First-principles data

Task: estimate the DD-r²SCAN result for the Si_{Al}–B_{Al} center in AlN (energetically preferred configuration in each charge state) (remark: not checked against measurements).
Answer: relaxation volume at charge +1, Fermi level at the top of the valence band -10.3 Å3, relaxation volume in charge state +1 with the Fermi level at the conduction band minimum -3.3 Å3, sensitivity of the defect formation energy to biaxial tensile strain in the (001) plane, charge state +1, electron chemical potential at the VBM 283 meV/%, lowest slope of formation energy vs. tensile strain among defect orientations, uniaxial stress along [100], charge +1, Fermi level at the valence band maximum 63 meV/% and upper limit over orientations of the formation energy vs. tensile strain slope, uniaxial stress along [100], charge +1, Fermi energy at the valence band edge 160 meV/%

Task: estimate the scalar-relativistic ωB97M-V result for the Na–Na pair (neutral atoms, isolated) (lowest-energy electronic solution found, head-on encounter, energy as E_CM) (remark: not checked against measurements).
Answer: minimum internuclear distance at a collision energy of 1000 eV 0.3275 Å and minimum internuclear distance at a collision energy of 3000 eV 0.1954 Å

Task: estimate the r²SCAN+rVV10 result for AlCl3 adsorbed on Si0.5Ge0.5(100) with OH on the Si and H on the Ge of each dimer, on alternate sides of the row (molecular adsorption, coverage 0.82 nm⁻²) (remark: not checked against measurements; one random arrangement of the alloy).
Answer: energy of adsorption from half an isolated Al2Cl6 molecule -1.17 eV

Task: estimate the RPBE//rev-vdW-DF2 result for the reaction SiF3N(CH3)2* → N(CH3)2* + SiF3* on Si-terminated IrSi(011) (axes b < a < c).
Answer: transition-state energy referenced to the vapour-phase reactant 0.53 eV

Task: estimate the HSE06 on r²SCAN geometries result for Ti on an interstitial site at the Shockley partial with a 90° angle between Burgers vector and dislocation line in Si (Fd-3m) (Burgers vector 1/6⟨112⟩, line along ⟨110⟩, glide plane (111), core structure: glide set, with the double-period reconstruction, one defect per 15.4 Å of line) (remark: not checked against measurements).
Answer: thermodynamically stable defect charge state at the core, midgap Fermi level 1 e, equilibrium charge state q in the bulk for E_F = E_VBM + E_g/2 1 e, charge transition level ε(+2/+1) at the dislocation core, relative to the bulk VBM 0.17 eV, +2/+1 charge-state transition energy in the bulk crystal, away from the dislocation, referenced to the bulk valence band edge 0.14 eV and +1/0 charge-state transition energy in the bulk crystal, away from the dislocation, referenced to the bulk valence band edge 1.07 eV

Q: What does detailed balance with unit sticking on optB88-vdW//rev-vdW-DF2 give for F/γ-TiAl(110) (Al termination) (remark: the same calculation in rev-vdW-DF2 missed its lab check on binding energies)?
A: The log10 k_des (s⁻¹) at 200 °C is -42.1, the log10 k_des (s⁻¹) at 300 °C is -32.2 and the log10 k_des (s⁻¹) at 400 °C is -25.3.

Task: estimate the r²SCAN ΔSCF result for the N_{i}–H_{i} center in 4H-SiC (P6_3mc) (4H polytype, charge 0, on the C site with 4 Si at 1.88 to 1.90 Å, atom: Si with 1 N at 1.69 Å and 3 C at 1.84 to 1.90 Å, 1.7 Å from the defect) (remark: such values missed their lab check; the frozen core may make Si's shifts 10 to 20% too large).
Answer: ΔE_B(Si 2p) relative to the same site in the perfect lattice -0.01 eV, ΔE_B(Si 2p) relative to the perfect-crystal Si site average 0.01 eV, initial-state Si 2p binding-energy shift with respect to the corresponding site in the pristine crystal -0.10 eV and final-state relaxation contribution to the Si 2p BE shift from the perfect-lattice value at the same site 0.09 eV

Task: estimate the r2SCAN result for a Zn atom (neighbours O at 1.91, 1.98, 1.99 and 2.06 Å; nearest metal Ga at 2.85 Å; 4.54 Å from the defect) at an O vacancy (charge +1; the missing O was bonded to 3 In and 1 Ga; nearest metals In at 2.3 Å, Ga at 2.3 Å, In at 2.4 Å, In at 2.5 Å and In at 3.6 Å) in amorphous InGaZnO4 of low density (4.75 g/cm³) (remark: a learned potential made the glass; this form is never the stable one in HSE06).
Answer: s contribution to the local spin moment in the PAW sphere 0.002 electrons, p-orbital spin population in the atom's PAW sphere 0.002 electrons and d-orbital spin population in the atom's PAW sphere 0.002 electrons

Task: estimate the r²SCAN+rVV10 result for MoOCl4 adsorbate on a clean TiO2(101) substrate (anatase phase) (molecular adsorption, coverage 0.86 nm⁻²) (remark: partly dissociated, with a bond stretched by over 18%; at best metastable, as a reacted form is lower in r2SCAN+rVV10).
Answer: d_min(Cl_ads-Ti_surf) 2.39 Å, d_min(Mo_ads-O_surf) 1.90 Å, largest change in d(Mo–Cl) from the free to the adsorbed molecule 0.572 Å and largest change in d(Mo–O) from the free to the adsorbed molecule 0.007 Å

Q: What does scalar-relativistic PBE0 give for a pair of neutral H and Cd atoms in vacuum (zero of energy at infinitely separated atoms, lowest electronic state obtained) (remark: not checked against measurements)?
A: The interaction energy at a separation of 0.05 Å is 9011.4 eV, the interaction energy at a separation of 0.07 Å is 5628.5 eV, the interaction energy at a separation of 0.1 Å is 3274.2 eV, the interaction energy at a separation of 0.125 Å is 2262.1 eV, the interaction energy at a separation of 0.15 Å is 1643.7 eV and the interaction energy at a separation of 0.2 Å is 971.8 eV.

Task: estimate the r²SCAN+rVV10//rev-vdW-DF2 result for the reaction Pt(CH3)2(cod)* → Pt(CH3)2* + cod* on Si-terminated PtSi(011) (axes b < a < c) (cod: 1,5-cyclooctadiene) (remark: the same calculation in rev-vdW-DF2 missed its lab check; it probably has a faster way to split; DFT didn't follow the whole path; the saddle is mainly another motion than the bond's breaking).
Answer: activation energy from the adsorbed reactant 1.13 eV and transition-state energy referenced to the vapour-phase reactant -1.37 eV

Q: What does PBEsol + defect scattering theory give for off-center C on the Al site in CuAl2 (I4/mcm) (remark: not checked against measurements)?
A: The direction-averaged residual resistivity per atomic percent in the dilute limit is 9.92 μΩ cm per at.%.

Q: What does r²SCAN+rVV10 give for a Ru adatom on Ir(111) (remark: functionals disagree on its spin)?
A: The nearest Ir neighbor distance at the minimum-energy binding site is 2.47 Å, the vertical adatom height in the most favourable adsorption site, referenced to the clean surface's outermost atom is 1.89 Å, the Bader charge in the ground-state adsorption site is 0.34 e, the absolute value of the Hirshfeld-projected spin moment on the adatom, most stable site is 2.31 Bohr magnetons and the hcp-site energy referenced to the fcc site is -0.067 eV.

Task: estimate the scalar-relativistic LDA result for a pair of neutral Ar and Hf atoms in vacuum (zero of energy at infinitely separated atoms, lowest electronic state obtained) (remark: not checked against measurements).
Answer: interaction energy at a separation of 0.3 Å 7521.0 eV, interaction energy at a separation of 0.35 Å 5015.3 eV, interaction energy at a separation of 0.4 Å 3462.9 eV, interaction energy at a separation of 0.45 Å 2430.4 eV, interaction energy at a separation of 0.5 Å 1735.2 eV and interaction energy at a separation of 0.6 Å 946.7 eV

Q: What does LAK + Landauer transport give for S at the Σ5 (210)[001] symmetric tilt grain boundary of Rh (fcc) (interstitial solute, areal density 1.24 nm⁻²) (remark: the same calculation in r2SCAN missed its lab check on pure metals' clean boundaries; may not be converged)?
A: The segregation-induced change in GB specific resistance is 0.042 fΩ m², the specific resistance is 0.344 fΩ m², the electron reflection coefficient R (mean) is 44.9 % and the Landauer conductance divided by cross-sectional area is 1.306 ×10¹⁵ S/m².

Q: What does HSE06 give for Na on Hf's site in monoclinic HfO2 (P21/c) (charge -3)?
A: The Na–O distance (4th to 5th nearest O atoms) is 2.33 Å, the bond-stretching force constant k between Na and its 4th through 5th closest O atoms is 0.8 eV/Å², the Na–O distance (6th nearest O atom) is 2.37 Å, the spring constant along the line from sodium to the 6th closest oxygen atom is 0.6 eV/Å², the Na–O distance (7th nearest O atom) is 2.43 Å and the spring constant along the line from sodium to the 7th closest oxygen atom is 0.1 eV/Å².

Task: estimate the PBEsol result for Be diffusing interstitially in alpha-Al2O3 (R-3c) (path: the lowest for long-range travel, charge +2) (remark: not checked against measurements).
Answer: migration energy 1.67 eV, ΔV_m (> 0 if the migration barrier rises under compression) 4.2 Å3, biaxial strain sensitivity of the activation energy for migration, (001) plane, tension positive -265 meV/%, (∂E_m/∂ε)_min over orientations, uniaxial stress along [100], tension positive -118 meV/% and upper limit over orientations of the slope of hopping barrier versus tensile strain, uniaxial loading along [100] -43 meV/%

Q: What does PBEsol give for the band of the symmetric Si-C stretch of CH3 bonded to Si (one mode per cell) at the reacting site after the step O-H* + SiMe3(NMe2) → O-SiMe3* + HNMe2 on hydroxyl-terminated bixbyite In2O3(111) with 3.4 bridging OH groups per square nanometer (cell area 1.8 nm²) (remark: not checked against measurements; the product may have lower forms)?
A: The infrared intensity I_⊥ (per cell, field perpendicular to the surface plane) is 0.0 km/mol.

Q: What does r²SCAN+rVV10 give for tetragonal ZrO2 in P42/nmc with Gd at 3.12% and Sc at 3.12% of the cation sites and O vacancies at 1.56% of the O sites for charge neutrality (zero stress, one Zr30GdScO63 special quasirandom structure (SQS)) (remark: not checked against measurements)?
A: The B_H is 188 GPa and the shear modulus G (VRH) is 70 GPa.

Q: What does RPBE give for Si substituting for Mo at the Σ5 (310)[001] symmetric tilt grain boundary in bcc Mo (Si at one atom per 0.31 nm² of GB, loading along the GB normal at 0 K, no Poisson relaxation, 52-site bicrystal cell, narrowest dimension 5.2 Å, GB separation 13 Å, strain from clean bicrystal length L_0, σ > 0 in tension) (remark: not fully relaxed)?
A: The normal stress σ at a strain of 11.25% is 17.6 GPa and the normal stress σ at a strain of 12% is 16.6 GPa.

Task: estimate the harmonic transition-state theory on rev-vdW-DF2 result for CO_ad → C_ad + O_ad on N/Ti-terminated TiN(100) (remark: this method missed its lab check on barriers).
Answer: log10 of the forward rate constant in s⁻¹ at 200 °C -5.4, log10 of the forward rate constant in s⁻¹ at 300 °C -2.5, log10 of the forward rate constant in s⁻¹ at 400 °C -0.4, log10 of the reverse rate coefficient in s⁻¹ per surface site at 300 °C, for unit coverages of the reacting species 4.1 and log₁₀ of the surface reaction probability per collision from the gas phase at 300 °C -10.8

Task: estimate the r²SCAN with half a core hole result for an O atom (of a hydroxyl; neighbours Zn at 2.13 Å (which has 5 O), In at 2.20 Å (6 O), In at 2.28 Å (5 O); H at 1.003 Å; 1.0 Å from the defect) at interstitial H (charge +1; as a hydroxyl; nearest metals Zn at 2.4 Å, In at 2.6 Å, Ga at 2.6 Å, In at 2.7 Å and In at 2.8 Å) in amorphous oxide with a metal composition of In:Ga:Zn = 10:1:1 (remark: such values missed their lab check; a learned potential made the glass).
Answer: shift in the O K-edge absorption threshold with respect to the same atom without the defect 1.71 eV and O K-edge XAS centroid shift vs. the same atom in the defect-free structure 1.40 eV

Q: What does r²SCAN+rVV10 give for a Hf atom (in HfI3; bonded to 3 I, and to 3 N of the surface) of reacted HfI4 (split into HfI3 (on N) and I (on Si)) on NH2/NH-terminated a-Si3N4 (4.3 NH2 nm⁻², 4.3 NH nm⁻²) (at a coverage of 0.86/nm²) (remark: one small patch, and a learned potential made the glass; the surface is metastable, as it has a lower form; other products may be lower)?
A: The shortest Hf–I bond is 2.81 Å, the length of the longest hafnium–iodine bond is 2.92 Å, the shortest Hf–N_surf bond distance is 2.06 Å, the longest Hf–N bond length to the surface is 2.47 Å and the vertical offset Δz from the highest non-H atom of the pre-adsorption surface is 0.5 Å.

Q: What does HSE06 on r²SCAN geometries give for Cs_i in amorphous Al2O3 (charge q = +1, E_F − E_VBM = E_g/2, mean of the per-cell minimum-energy sites) (remark: not checked against measurements; a learned potential made the glass; the glass settled further in some cells)?
A: The solution energy relative to a free Cs atom is -0.89 eV.

Task: estimate the r2SCAN result for ZnO (P6_3mc) (B4 structure, tensile axis ∥ [2-1-10], uniaxial stress state).
Answer: deformation energy ΔE at 15% strain in tension 83.2 meV/atom, deformation energy ΔE at 17.5% strain in tension 107.6 meV/atom, deformation energy ΔE at 18.8% strain in tension 119.8 meV/atom and deformation energy ΔE at 20% strain in tension 131.2 meV/atom

Q: What does r²SCAN-D4//ωB97X-D3(BJ) give for the gas-phase ion-pair formation e⁻ + BBrI → BI⁺ + Br⁻ + e⁻ (remark: not checked against measurements)?
A: The thermochemical threshold E_th(0 K) is 8.94 eV.

Task: estimate the RPBE//rev-vdW-DF2 result for the carbon-depositing step CH3C* → CH3* + C* on the (0001) face of ruthenium (remark: a stray imaginary mode, so a lower structure may lie near).
Answer: activation energy from the adsorbed reactant 1.55 eV

Q: What does DD-RSH-CAM give for interstitial B in zinc-blende InAs (F-43m) (remark: a charge may not be stable; a lower state may be missing; spin-orbit coupling matters here, and is left out; this method missed its lab check)?
A: The E(3+/+) - E_VBM is 0.13 eV and the E_CBM - E(3+/+) is 0.40 eV.

Task: estimate the ωB97M-V//ωB97X-D3(BJ) result for the gas-phase dissociation SbH2(NHMe)⁻ → SbH2 + NHMe⁻ (remark: not checked against measurements; the ion is at best metastable).
Answer: energy change on dissociation at 0 K 1.54 eV

Task: estimate the r2SCAN result for Sb_{La} in rhombohedral LaAlO3 (R-3c).
Answer: nearest-neighbor Sb-O distance (charge state +2) 2.07 Å, displacement of Sb from the lattice site in charge state +2 0.63 Å, nearest-neighbor Sb-O distance (charge state 0) 2.22 Å and displacement of Sb from the lattice site in charge state 0 0.51 Å

Q: What does r²SCAN ΔSCF on r²SCAN+rVV10 geometries give for a C atom (in a molecule with no bond to the surface; bonded to H and 2 C; one of 2 alike) of intact adsorbed pyrrole on amorphous SiO2 with a surface OH density of 4.1 nm⁻² (at a coverage of 0.69/nm²) (remark: its lab check passed, but had no case like this; one small patch, and a learned potential made the glass; the surface is metastable, as it has a lower form)?
A: The C 1s binding energy (referenced to the vacuum level of the adsorbate-free surface, calibrated to one measured line) is 290.03 eV.

Task: estimate the ωB97M-V/SMD//B3LYP-D4 with 12 explicit outer waters result for aqueous [Fe(CH5N)(H2O)5]³⁺ (octahedral, sextet, ligand bound by 1 amine N; ligand, in any protonation state: methylamine).
Answer: total charge on the outer waters from IAO population analysis 0.87 e